## Ge-Si hydrolysis aided by H2NCH2CH2NH2 (aqueous, SiGe modeled as the cluster Ge(SiH₃)(OH)₂-SiH₃), 3 added explicit waters, c(etchant) = 1 mol/L, along the associative path
ωB97M-V/SMD//B3LYP-D4 results
remark: this method missed its lab check
electronic energy of the reactant complex relative to the separated reactants: -52.9 kJ/mol
electronic energy of the first transition state relative to the separated reactants (Ge-O forms and H transfer): -19.3 kJ/mol
electronic energy of the first intermediate relative to the separated reactants (adduct): -28.7 kJ/mol
electronic energy of the second transition state relative to the separated reactants (Ge-Si breaks): 35.0 kJ/mol
electronic energy of the second intermediate relative to the separated reactants (with the bond broken and a new group on the center): 19.5 kJ/mol
electronic energy of the third transition state relative to the separated reactants (H transfer): 36.9 kJ/mol

## hydrolysis of the In–P bond in the InP cluster model In(OH)₂(H₂O)-PH₂ by H2O in aqueous solution, model with 3 extra explicit waters, bond hydrolysis in pure water
ωB97M-V/SMD//B3LYP-D4 results
remark: this method missed its lab check; includes the metal's uptake of water; the metal may hold too few waters
electronic energy of the reactant complex relative to the separated reactants: -69.9 kJ/mol
electronic energy of the first transition state relative to the separated reactants (H transfer): 43.3 kJ/mol
electronic energy of the intermediate relative to the separated reactants (with the bond whole and no new group other than water on the metal): -22.1 kJ/mol
electronic energy of the product complex relative to the separated reactants: -7.8 kJ/mol

## aqueous cleavage of the B-O bond of B(OH)2-OPO(OH)2 (a cluster model of borophosphosilicate glass) by water (helped by H3PO4), 3 added explicit waters, c(etchant) = 1 mol/L, along the associative path
ωB97M-V/SMD//B3LYP-D4 results
remark: this method missed its lab check
electronic energy of the reactant complex relative to the separated reactants: -62.4 kJ/mol
electronic energy of the first transition state relative to the separated reactants (B-O forms): -49.0 kJ/mol
electronic energy of the first intermediate relative to the separated reactants (adduct): -77.8 kJ/mol
electronic energy of the second transition state relative to the separated reactants (H transfer): -63.6 kJ/mol
electronic energy of the second intermediate relative to the separated reactants (adduct): -62.6 kJ/mol
electronic energy of the third transition state relative to the separated reactants (B-O breaks): -48.7 kJ/mol

## NH₃-promoted aqueous-phase hydrolysis of the Al-N linkage in the Al(OH)₂(H₂O)-NHAl(OH)₂(H₂O) cluster representing AlN, 3 extra explicit H2O, [etchant] = 1 M, hydrolysis pathway
ωB97M-V/SMD//B3LYP-D4 results
remark: this method missed its lab check; includes the metal's uptake of water; the metal may hold too few waters; forms with a further bridge, which can be much lower, were left out
electronic energy of the reactant complex relative to the separated reactants: -113.0 kJ/mol
electronic energy of the transition state relative to the separated reactants (Al-N breaks and H transfer): -50.2 kJ/mol
electronic energy of the product complex relative to the separated reactants: -145.1 kJ/mol

## aqueous reaction Zn(OH)(H₂O)₂-OZn(OH)(H₂O)₂ + HCl (Zn-O scission, cluster model of In, Ga, Zn or Sn oxide, e.g. IGZO, ITO), 1 M pre-complexed etchant, +3 explicit H2O, new metal-ligand bond forms first
ωB97M-V/SMD//B3LYP-D4 results
remark: this method missed its lab check; includes the metal's uptake of water; the metal may hold too few waters; forms with a further bridge, which can be much lower, were left out
electronic energy of the reactant complex relative to the separated reactants: -134.1 kJ/mol
electronic energy of the first transition state relative to the separated reactants (Zn-Cl forms and Zn-O breaks): -120.1 kJ/mol
electronic energy of the intermediate relative to the separated reactants (with the bond whole and a new group other than water on the metal): -164.0 kJ/mol
electronic energy of the second transition state relative to the separated reactants (Zn-O forms and Zn-O breaks): -112.7 kJ/mol
electronic energy of the product complex relative to the separated reactants: -143.1 kJ/mol

## SiH(OH)₂-SiH₃ + HO₂⁻ reaction in water (Si–Si bond oxidation, silicon cluster model), 3 additional explicit water molecules, 1 M etchant, stepwise oxidation
ωB97M-V/SMD//B3LYP-D4 results
remark: this method missed its lab check
electronic energy of the reactant complex relative to the separated reactants: -76.0 kJ/mol
electronic energy of the first transition state relative to the separated reactants (Si-O forms): -58.0 kJ/mol
electronic energy of the intermediate relative to the separated reactants (adduct): -72.7 kJ/mol
electronic energy of the second transition state relative to the separated reactants (Si-O forms, Si-Si breaks, O-O breaks and H transfer): -46.5 kJ/mol
electronic energy of the product complex relative to the separated reactants: -628.5 kJ/mol

## Si–H bond cleavage in Si(OH)₂F-H by HF₂⁻ in aqueous solution, 3 added explicit waters, c(etchant) = 1 mol/L, along the associative path
ωB97M-V/SMD//B3LYP-D4 results
remark: this method missed its lab check
electronic energy of the reactant complex relative to the separated reactants: -56.1 kJ/mol
electronic energy of the first transition state relative to the separated reactants (Si-F forms): -44.5 kJ/mol
electronic energy of the intermediate relative to the separated reactants (adduct): -66.6 kJ/mol
electronic energy of the second transition state relative to the separated reactants (Si-H breaks and H transfer): -6.6 kJ/mol
electronic energy of the product complex relative to the separated reactants: -145.8 kJ/mol

## aqueous reaction of HF with Si(NHSiH₃)₂(NH₂)–NHSiH₃ (a molecular model of silicon nitride) to cleave the Si–N linkage, 3 added explicit waters, c(etchant) = 1 mol/L, along the associative path
ωB97M-V/SMD//B3LYP-D4 results
remark: this method missed its lab check
electronic energy of the reactant complex relative to the separated reactants: -60.3 kJ/mol
electronic energy of the first transition state relative to the separated reactants (Si-F forms): -53.9 kJ/mol
electronic energy of the first intermediate relative to the separated reactants (adduct): -118.2 kJ/mol
electronic energy of the second transition state relative to the separated reactants (2 H transfers): -37.7 kJ/mol
electronic energy of the second intermediate relative to the separated reactants (adduct): -80.2 kJ/mol
electronic energy of the third transition state relative to the separated reactants (Si-N breaks): -67.1 kJ/mol

## the aqueous cleavage of the Si-Si bond of SiH2-SiH2 in the ring SiH2(SiH2)5 (a cluster model of amorphous silicon) by OH⁻, 3 further explicit waters, etchant at 1 mol/L, associative path
ωB97M-V/SMD//B3LYP-D4 results
remark: this method missed its lab check
electronic energy of the reactant complex relative to the separated reactants: -23.9 kJ/mol
electronic energy of the first transition state relative to the separated reactants (Si-O forms): -19.2 kJ/mol
electronic energy of the first intermediate relative to the separated reactants (adduct): -41.5 kJ/mol
electronic energy of the second transition state relative to the separated reactants (Si-Si breaks): -16.2 kJ/mol
electronic energy of the second intermediate relative to the separated reactants (with the bond broken and a new group on the center): -42.0 kJ/mol
electronic energy of the third transition state relative to the separated reactants (H transfer): -25.2 kJ/mol

## aqueous cleavage of the Ti-N bond of Ti(NH2)3-NHTi(NH2)3 (a cluster model of a nitrogen-rich nitride of Ti) by F⁻, 3 additional explicit water molecules, 1 M etchant, pathway in which the metal first binds the incoming group
ωB97M-V/SMD//B3LYP-D4 results
remark: this method missed its lab check; includes the metal's uptake of water; the metal may hold too few waters; forms with a further bridge, which can be much lower, were left out
electronic energy of the reactant complex relative to the separated reactants: -391.3 kJ/mol
electronic energy of the first transition state relative to the separated reactants (Ti-F forms): -376.8 kJ/mol
electronic energy of the intermediate relative to the separated reactants (with the bond whole and a new group other than water on the metal): -417.4 kJ/mol
electronic energy of the product complex relative to the separated reactants: -403.9 kJ/mol

## Si–O bond-breaking reaction of the NH₂O⁻ anion with the silylated oxide or low-κ film model cluster Si(CH₃)₃-OSi(OH)₃ in water, 3 added explicit waters, c(etchant) = 1 mol/L, along the associative path
ωB97M-V/SMD//B3LYP-D4 results
remark: this method missed its lab check
electronic energy of the reactant complex relative to the separated reactants: -97.9 kJ/mol
electronic energy of the first transition state relative to the separated reactants (Si-O forms): 5.1 kJ/mol
electronic energy of the intermediate relative to the separated reactants (adduct): -21.7 kJ/mol
electronic energy of the second transition state relative to the separated reactants (Si-O breaks): -12.7 kJ/mol
electronic energy of the product complex relative to the separated reactants: -61.0 kJ/mol

## the aqueous oxidation of the Si-Si bond of Si(BH3⁻)(SiH3)(OH)-SiH3 (a cluster model of silicon with boron) by H2O2, 3 further explicit waters, etchant at 1 mol/L, one-step oxidation
ωB97M-V/SMD//B3LYP-D4 results
remark: this method missed its lab check
electronic energy of the reactant complex relative to the separated reactants: -39.4 kJ/mol
electronic energy of the transition state relative to the separated reactants (2 Si-O bonds form, Si-Si breaks, O-O breaks and 5 H transfers): 74.8 kJ/mol
electronic energy of the product complex relative to the separated reactants: -570.5 kJ/mol

## Si(CH₃)₃-OSiH₃ + H2O reaction (aqueous, H₃PO₄-assisted, Si-O cleavage, low-k OSG cluster model), reactants plus 3 explicit H2O, etchant conc. 1 M, direct non-adduct route
ωB97M-V/SMD//B3LYP-D4 results
remark: this method missed its lab check
electronic energy of the reactant complex relative to the separated reactants: -37.5 kJ/mol
electronic energy of the transition state relative to the separated reactants (Si-O forms, Si-O breaks and 2 H transfers): 36.3 kJ/mol
electronic energy of the product complex relative to the separated reactants: -20.0 kJ/mol

## acid-mediated hydrolysis of the phosphorus–fluorine bond of the [PH(O)₂–F]⁻ ion by H₃O⁺ in aqueous medium, 3 added explicit waters, c(etchant) = 1 mol/L, along the associative path
ωB97M-V/SMD//B3LYP-D4 results
remark: this method missed its lab check; probably too high, as the hydronium must stay beside the bond
electronic energy of the reactant complex relative to the separated reactants: -58.6 kJ/mol
electronic energy of the first transition state relative to the separated reactants (P-O forms and H transfer): 24.9 kJ/mol
electronic energy of the first intermediate relative to the separated reactants (adduct): 19.0 kJ/mol
electronic energy of the second transition state relative to the separated reactants (H transfer): 19.7 kJ/mol
electronic energy of the second intermediate relative to the separated reactants (adduct): -13.8 kJ/mol
electronic energy of the third transition state relative to the separated reactants (P-F breaks and 2 H transfers): 5.9 kJ/mol

## the aqueous cleavage of the Si-H bond of Si(SiH3)(OH)2-H (a cluster model of silicon) by HF2⁻, 3 further explicit waters, etchant at 1 mol/L, associative path
ωB97M-V/SMD//B3LYP-D4 results
remark: this method missed its lab check
electronic energy of the reactant complex relative to the separated reactants: -50.7 kJ/mol
electronic energy of the first transition state relative to the separated reactants (Si-F forms): -13.1 kJ/mol
electronic energy of the intermediate relative to the separated reactants (adduct): -42.6 kJ/mol
electronic energy of the second transition state relative to the separated reactants (Si-H breaks and H transfer): -8.2 kJ/mol
electronic energy of the product complex relative to the separated reactants: -126.6 kJ/mol

## the aqueous cleavage of the Si-C bond of Si(OH)3-C(SiH3)3 (a cluster model of SiC or SiCO) by F⁻, 3 further explicit waters, etchant at 1 mol/L, associative path
ωB97M-V/SMD//B3LYP-D4 results
remark: this method missed its lab check
electronic energy of the reactant complex relative to the separated reactants: -66.0 kJ/mol
electronic energy of the first transition state relative to the separated reactants (Si-F forms): -32.9 kJ/mol
electronic energy of the intermediate relative to the separated reactants (adduct): -46.6 kJ/mol
electronic energy of the second transition state relative to the separated reactants (Si-C breaks and H transfer): 13.2 kJ/mol
electronic energy of the product complex relative to the separated reactants: -112.1 kJ/mol

## Si-O cleavage by aqueous HO₂⁻ (O-O bond preserved) in a Si(OH)₂F-OSi(OH)₃ cluster representing SiO₂, 3 added explicit waters, c(etchant) = 1 mol/L, along the associative path
ωB97M-V/SMD//B3LYP-D4 results
remark: this method missed its lab check
electronic energy of the reactant complex relative to the separated reactants: -118.4 kJ/mol
electronic energy of the first transition state relative to the separated reactants (Si-O forms): -87.2 kJ/mol
electronic energy of the intermediate relative to the separated reactants (adduct): -119.7 kJ/mol
electronic energy of the second transition state relative to the separated reactants (Si-O breaks): -58.1 kJ/mol
electronic energy of the product complex relative to the separated reactants: -106.6 kJ/mol

## acid hydrolysis of the Si–N bond in the SiCN cluster model Si(NH₂)₃-N(CH₃)₂ by aqueous H₃O⁺, 3 added explicit waters, c(etchant) = 1 mol/L, along the associative path
ωB97M-V/SMD//B3LYP-D4 results
remark: this method missed its lab check
electronic energy of the reactant complex relative to the separated reactants: -117.0 kJ/mol
electronic energy of the first transition state relative to the separated reactants (Si-O forms): -100.1 kJ/mol
electronic energy of the first intermediate relative to the separated reactants (adduct): -114.6 kJ/mol
electronic energy of the second transition state relative to the separated reactants (3 H transfers): -95.7 kJ/mol
electronic energy of the second intermediate relative to the separated reactants (adduct): -186.4 kJ/mol
electronic energy of the third transition state relative to the separated reactants (Si-N breaks and H transfer): -134.4 kJ/mol

## aqueous cleavage of the Si-O bond of Si(OH)2-O in the ring Si(OH)2O(SiH2O)4 (a cluster model of SiO2) by HF2⁻, 3 added explicit waters, c(etchant) = 1 mol/L, along the associative path
ωB97M-V/SMD//B3LYP-D4 results
remark: this method missed its lab check
electronic energy of the reactant complex relative to the separated reactants: -60.7 kJ/mol
electronic energy of the first transition state relative to the separated reactants (Si-F forms): -45.1 kJ/mol
electronic energy of the first intermediate relative to the separated reactants (adduct): -56.0 kJ/mol
electronic energy of the second transition state relative to the separated reactants (2 H transfers): -29.9 kJ/mol
electronic energy of the second intermediate relative to the separated reactants (adduct): -44.2 kJ/mol
electronic energy of the third transition state relative to the separated reactants (Si-O breaks): -40.0 kJ/mol

## Si-H bond oxidation by aqueous HO₂⁻ (SiGe cluster model Si(GeH₃)F₂-H), 3 additional explicit water molecules, 1 M etchant, stepwise oxidation
ωB97M-V/SMD//B3LYP-D4 results
remark: this method missed its lab check
electronic energy of the reactant complex relative to the separated reactants: -27.4 kJ/mol
electronic energy of the intermediate relative to the separated reactants (adduct): -113.3 kJ/mol
electronic energy of the product complex relative to the separated reactants: -573.5 kJ/mol

## the aqueous oxidation of the Si-Si bond of SiH-Si under the dimer of a nine-atom cage cut from Si(100) and capped with H (a cluster model of silicon) by H2O2, 3 further explicit waters, etchant at 1 mol/L, multistep oxidation
ωB97M-V/SMD//B3LYP-D4 results
remark: this method missed its lab check
electronic energy of the reactant complex relative to the separated reactants: -24.5 kJ/mol
electronic energy of the first transition state relative to the separated reactants (Si-O forms and 2 H transfers): 47.9 kJ/mol
electronic energy of the intermediate relative to the separated reactants (with the bond whole): 46.0 kJ/mol
electronic energy of the second transition state relative to the separated reactants (Si-O forms, Si-Si breaks, O-O breaks and 2 H transfers): 82.4 kJ/mol
electronic energy of the product complex relative to the separated reactants: -508.0 kJ/mol

## cleavage of the Ge–Si bond by aqueous F⁻ in the Ge(SiH₃)(OH)₂-SiH₃ cluster model of SiGe, no further explicit waters, etchant at 1 mol/L, associative path
ωB97M-V/SMD//B3LYP-D4 results
remark: this method missed its lab check; with so few waters the separated reactants lie too high, so the etchant seems too reactive
electronic energy of the reactant complex relative to the separated reactants: -47.4 kJ/mol
electronic energy of the first transition state relative to the separated reactants (Ge-F forms): -41.8 kJ/mol
electronic energy of the first intermediate relative to the separated reactants (adduct): -62.2 kJ/mol
electronic energy of the second transition state relative to the separated reactants (Ge-Si breaks): 19.0 kJ/mol
electronic energy of the second intermediate relative to the separated reactants (with the bond broken and a new group on the center): 17.4 kJ/mol
electronic energy of the third transition state relative to the separated reactants (H transfer): 40.3 kJ/mol

## aqueous cleavage of the Si-O bond of SiH2(SiH3)-OH (a cluster model of silicon) by HF with H3O⁺, microsolvated by 3 additional H2O, c(preassociated etchant) = 1 mol/L, associative path
ωB97M-V/SMD//B3LYP-D4 results
remark: this method missed its lab check
electronic energy of the reactant complex relative to the separated reactants: -33.5 kJ/mol
electronic energy of the first transition state relative to the separated reactants (Si-F forms and 2 H transfers): -11.3 kJ/mol
electronic energy of the intermediate relative to the separated reactants (adduct): -53.9 kJ/mol
electronic energy of the product complex relative to the separated reactants: -58.5 kJ/mol

## the aqueous cleavage of the Ge-H bond of Ge(GeH3)2(OH)-H (a cluster model of germanium) by water, 3 further explicit waters, in pure water, direct path with no adduct
ωB97M-V/SMD//B3LYP-D4 results
remark: this method missed its lab check
electronic energy of the reactant complex relative to the separated reactants: -37.2 kJ/mol
electronic energy of the transition state relative to the separated reactants (Ge-O forms, Ge-H breaks and 3 H transfers): 125.1 kJ/mol
electronic energy of the product complex relative to the separated reactants: -25.3 kJ/mol